RPBE gives diffusion of the interstitial B along the Σ3 (112)[1-10] symmetric tilt grain boundary in L12 Al3Sc (remark: not checked against measurements) a defect segregation energy with respect to bulk Al3Sc (negative = bound) of -1.00 eV.
RPBE predicts that diffusion of the interstitial N along the coincidence interface of Al3Sc(111) with Ti-terminated TiN(111) (matched at 1:4 surface cells, rotated by 0°, TiN strained by -3.4% and -3.4%) (remark: the same calculation in r2SCAN missed its lab check; an idealized interface) has a defect segregation energy with respect to bulk Al3Sc (negative = bound) of -0.91 eV.
RPBE gives diffusion of the pair of substitutional Ti and a vacancy on Al sites along the coincidence interface of Al3Sc(111) with Ta-terminated WC-type TaN(0001) (matched at 1:4 surface cells, rotated by 0°, TaN strained by -1.6% and -1.6%) (remark: the same calculation in r2SCAN missed its lab check; an idealized interface; not relaxed in its magnetic state) a defect segregation energy with respect to bulk Al3Sc (negative = bound) of 0.23 eV.
RPBE predicts that diffusion of the interstitial N along the coincidence interface of Al3Sc(111) with Si-terminated 3C-SiC(111) (matched at 4:13 surface cells, rotated by 13.9°, SiC strained by 4.1% and 4.1%) (remark: the same calculation in r2SCAN missed its lab check; an idealized interface) has a defect segregation energy with respect to bulk Al3Sc (negative = bound) of -1.61 eV.
PBEsol predicts that diffusion of the pair of substitutional S and a vacancy on Al sites along the coincidence interface of Al3Sc(111) with N-terminated wurtzite AlN(000-1) (matched at 4:13 surface cells, rotated by 13.9°, AlN strained by 3.2% and 3.2%) (remark: the same calculation in r2SCAN missed its lab check; an idealized interface) has a defect segregation energy with respect to bulk Al3Sc (negative = bound) of -2.18 eV.
r2SCAN predicts that diffusion of the pair of substitutional Ti and a vacancy on Al sites along the coincidence interface of Al3Sc(111) with O-terminated α-quartz SiO2(0001) (matched at 3:4 surface cells, rotated by 30°, SiO2 strained by 1.7% and 1.7%) (remark: this method missed its lab check; an idealized interface; not relaxed in its magnetic state; a lower structure may exist) has a defect segregation energy with respect to bulk Al3Sc (negative = bound) of -2.36 eV.